When an O dangling bond (backed by two Hf) with Cl in place of the O near the interface of amorphous HfO2 on monolayer WS2 (1.2 Å into the amorphous HfO2 from interface 1) is calculated with r2SCAN+rVV10 (remark: one site in one model; not checked against measurements), the passivation reaction energy (negative if exothermic) exchanging atoms with Cl2 molecules and O2 molecules (Fermi level at mid-gap of monolayer WS2) is 0.53 eV.

When an O dangling bond (backed by one Si) with Cl in place of the O near the interface of SiO2 on Si(110) (5.8 angstroms inside the SiO2 (amorphous) from interface 1) is calculated with HISS (remark: one site in one model; not checked against measurements), the passivation reaction energy (negative if exothermic) exchanging atoms with Cl2 molecules and O2 molecules (Fermi level at mid-gap of Si) is -0.41 eV.